Calculated properties

Calculations on an O vacancy with added 2 H near the interface of amorphous Al2O3 on bixbyite In2O3(001) (4.7 Å into the bixbyite In2O3 from interface 1) with HSE06 (remark: one site in one model; the passivant doesn't stay bonded at the defect; this method missed its lab check) yield a +4/+2 ionization level above the VBM of bixbyite In$_{2}$O$_{3}$ of 2.07 eV.